Calculated properties

At the DFT-HSE06 level, Cl8 H2 Hg1 Pu1 (space group P-1) shows a calculated min. direct gap of 2.48 eV.
According to DFT-HSE06, N3 Na4 Os1 (space group Cc) has a calculated min. direct gap of 1.79 eV.